Calculated properties

DFT (PBEsol) gives HFeS<sub>2</sub> (#63) (remark: doubtful) a V/N of 13.4 Å³ per atom.
GLLB-SC gives MgHgZnS<sub>3</sub> (#156) (in the CdHgZnS<sub>3</sub> lattice) a calculated smallest valence-to-conduction band gap at the same k-point of 2.020 eV.
r2SCAN meta-GGA gives SrAsNO2 (P4/mmm) a density of states within about 0.4 eV of the Fermi energy of 0.218 states/eV per atom.
DFT-LDA gives SrTiO<sub>3</sub> (STO) (#99) a ΔE relative to Pm-3m of 0.09 meV per atom.
PET-MAD-S 1.6 (machine-learned potential) gives CaMgNF (I-4m2) an E<sub>f</sub> of -2.06 eV atom⁻¹.
DFT (PBE) predicts that Sr<sub>3</sub>HfTiO<sub>7</sub> (#107) has a V/N of 14.2 Å³ per atom.
vdW-DF-C09 gives B<sub>2</sub>NSb (#187) a V/N of 14.8 Å³ per atom.
SevenNet-l3i5 (machine-learned potential) predicts that HfNb<sub>2</sub>N<sub>3</sub> (#12) has a bulk modulus B<sub>0</sub> of 263 GPa.
DFT-LDA gives ZrPdSe<sub>4</sub> (#10) (uniaxially strained by +1.2% along [001]) a calculated electronic band gap of 0.00 eV.
DFT (PBE) gives LaLuO<sub>3</sub> (lanthanum lutetium oxide) (#164) a reciprocal of the direction-averaged inverse hole effective mass of 5.949 m₀.
DFT (PBE) gives Nb<sub>2</sub>VFe<sub>9</sub> (#186) a net spin moment of 1.08 Bohr magnetons per atom.
mBJ gives MgSiO<sub>3</sub> (magnesium metasilicate) (#72) an electron band mass of 0.56 m₀.
r2SCAN meta-GGA gives Sc<sub>5</sub>In<sub>2</sub>N<sub>7</sub> (#139) ((110)-plane biaxial strain: +1%) an electron band mass of 0.29 m₀.
PBE+D3(BJ) predicts that W<sub>3</sub>MoTe<sub>8</sub> (#6) has a V/N of 24.4 Å³ per atom.
DFT (PBEsol) gives a two-dimensional crystal of Ti<sub>3</sub>S<sub>4</sub>Se<sub>2</sub> (in the Zr<sub>3</sub>S<sub>4</sub>Se<sub>2</sub> lattice) an E<sub>vac</sub> − E<sub>CBM</sub> of 5.59 eV.
DFT (PBEsol) predicts that hexagonal vanadium diboride has a density of states within about 0.2 eV of the Fermi energy of 0.391 states/eV per atom and a Fermi velocity averaged over the Fermi surface of 5.065 10⁵ m/s.